Simulation summary

An O atom (neighbours Zn at 1.97 Å (which has 4 O), In at 2.14 Å (6 O), In at 2.31 Å (6 O), In at 2.51 Å (6 O)) in amorphous multicomponent oxide with In, Ga and Zn cations in a mole ratio of 3:1:1 (defect-free, melt-quenched sample 1, broadened by 1 eV, energy scale aligned to the experimental peak of ZnO) was studied in r2SCAN with a full core hole (remark: such values missed their lab check; a learned potential made the glass), where its photon energy at which the O K-edge absorption cross section first reaches 0.25 Mb equals 531.02 eV, its O K-edge XAS intensity-weighted average energy (IWAE, 528–548 eV) equals 538.11 eV, its O K-edge XAS peak position (1st of 2 peaks) equals 533.4 eV and its O K-edge NEXAFS peak energy (2nd peak out of 2) equals 538.9 eV.
An O atom (neighbours Ga at 1.88 Å (which has 4 O), Zn at 2.07 Å (4 O), In at 2.25 Å (6 O), In at 2.37 Å (5 O); 2.31 Å from the defect) at an O vacancy (charge +2; the missing O was bonded to 2 In and 1 Zn; nearest metals In at 2.1 Å, In at 2.4 Å, Zn at 2.7 Å, Ga at 3.1 Å and Zn at 3.4 Å) in amorphous multicomponent oxide with In, Ga and Zn cations in a mole ratio of 2:1:2 (1 eV broadening, energies calibrated against the measured ZnO peak) was studied in r2SCAN with half a core hole (remark: such values missed their lab check; a learned potential made the glass), where its photon energy at which the O K-edge absorption cross section first reaches 0.25 Mb equals 530.98 eV, its O K-edge XAS intensity-weighted average energy (IWAE, 528–548 eV) equals 538.33 eV, its O K-edge XAS peak position (1st of 2 peaks) equals 534.3 eV and its O K-edge NEXAFS peak energy (2nd peak out of 2) equals 537.5 eV.
An O atom (of a hydroxyl; neighbours In at 2.12 Å (which has 6 O), In at 2.12 Å (5 O), In at 2.38 Å (6 O); H at 0.978 Å; 0.98 Å from the defect) at interstitial H (charge +1; as a hydroxyl; nearest metals In at 2.3 Å, In at 2.6 Å, Zn at 2.6 Å, In at 2.6 Å and In at 2.8 Å) in amorphous multicomponent oxide with In, Ga and Zn cations in a mole ratio of 4:1:1 (1 eV broadening, energies calibrated against the measured ZnO peak) was studied in LAK with a full core hole on r2SCAN geometries (remark: such values missed their lab check; a learned potential made the glass), where its photon energy at which the O K-edge absorption cross section first reaches 0.25 Mb equals 533.36 eV, its O K-edge XAS intensity-weighted average energy (IWAE, 528–548 eV) equals 539.45 eV, its O K-edge XAS peak position (1st of 2 peaks) equals 535.5 eV and its O K-edge NEXAFS peak energy (2nd peak out of 2) equals 539.8 eV.
An O atom (neighbours Zn at 1.91 Å (which has 4 O), In at 2.10 Å (5 O), Zn at 2.10 Å (4 O), In at 2.22 Å (5 O)) in a-InGaZnO4 at a low density of 5.24 g/cm³ (defect-free, melt-quenched sample 4, broadened by 1 eV, energy scale aligned to the experimental peak of ZnO) was studied in LAK with a full core hole on r2SCAN geometries (remark: such values missed their lab check; a learned potential made the glass), where its photon energy at which the O K-edge absorption cross section first reaches 0.25 Mb equals 531.82 eV, its O K-edge XAS intensity-weighted average energy (IWAE, 528–548 eV) equals 538.45 eV, its O K-edge XAS peak position (1st of 3 peaks) equals 533.5 eV, its O K-edge NEXAFS peak energy (2nd peak out of 3) equals 536.4 eV and its O K-edge absorption peak energy (3rd of 3 peaks) equals 544.1 eV.
An O atom (of a hydroxyl; neighbours In at 2.18 Å (which has 5 O), In at 2.20 Å (6 O), In at 2.25 Å (5 O); H at 0.972 Å; 0.97 Å from the defect) at interstitial H (charge +1; as a hydroxyl; nearest metals In at 2.6 Å, In at 2.6 Å, In at 2.7 Å, In at 3.1 Å and In at 3.3 Å) in glassy In2O3 (1 eV broadening, energies calibrated against the measured ZnO peak) was studied in r2SCAN with a full core hole (remark: such values missed their lab check; a learned potential made the glass), where its photon energy at which the O K-edge absorption cross section first reaches 0.25 Mb equals 533.76 eV, its O K-edge XAS intensity-weighted average energy (IWAE, 528–548 eV) equals 539.21 eV, its O K-edge XAS peak position (1st of 3 peaks) equals 535.4 eV, its O K-edge NEXAFS peak energy (2nd peak out of 3) equals 539.2 eV and its O K-edge absorption peak energy (3rd of 3 peaks) equals 546.7 eV.
Within r2SCAN with half a core hole, an O atom (neighbours Zn at 2.06 Å (which has 5 O), In at 2.09 Å (5 O), In at 2.12 Å (6 O), In at 2.46 Å (5 O)) in amorphous multicomponent oxide with In, Ga and Zn cations in a mole ratio of 5:1:3 (defect-free, melt-quenched sample 3, broadened by 1 eV, energy scale aligned to the experimental peak of ZnO) (remark: such values missed their lab check; a learned potential made the glass) is found to have a photon energy at which the O K-edge absorption cross section first reaches 0.25 Mb of 531.21 eV, an O K-edge XAS intensity-weighted average energy (IWAE, 528–548 eV) of 538.33 eV, an O K-edge XAS peak position (1st of 2 peaks) of 533.1 eV and an O K-edge NEXAFS peak energy (2nd peak out of 2) of 538.2 eV.
Within LAK with a full core hole on r2SCAN geometries, an O atom (of a hydroxyl; neighbours Zn at 2.01 Å (which has 6 O), In at 2.18 Å (5 O), In at 2.36 Å (6 O); H at 0.967 Å; 0.97 Å from the defect) at interstitial H (charge +1; as a hydroxyl; nearest metals Zn at 2.4 Å, In at 2.5 Å, Ga at 2.6 Å, Ga at 2.9 Å and In at 2.9 Å) in amorphous multicomponent oxide with In, Ga and Zn cations in a mole ratio of 3:1:2 (1 eV broadening, energies calibrated against the measured ZnO peak) (remark: such values missed their lab check; a learned potential made the glass; includes a lasting rearrangement of the glass) is found to have a photon energy at which the O K-edge absorption cross section first reaches 0.25 Mb of 533.23 eV, an O K-edge XAS intensity-weighted average energy (IWAE, 528–548 eV) of 539.22 eV, an O K-edge XAS peak position (1st of 2 peaks) of 534.5 eV and an O K-edge NEXAFS peak energy (2nd peak out of 2) of 539.8 eV.
Within r2SCAN with half a core hole, the mean spectrum of 8 random O atoms in amorphous multicomponent oxide with In, Ga and Zn cations in a mole ratio of 2:1:1 (defect-free, melt-quenched sample 3, broadened by 1 eV, energy scale aligned to the experimental peak of ZnO) (remark: such values missed their lab check; a learned potential made the glass) is found to have a photon energy at which the O K-edge absorption cross section first reaches 0.25 Mb of 531.46 eV, an O K-edge XAS intensity-weighted average energy (IWAE, 528–548 eV) of 538.51 eV, an O K-edge XAS peak position (1st of 2 peaks) of 533.4 eV and an O K-edge NEXAFS peak energy (2nd peak out of 2) of 539.1 eV.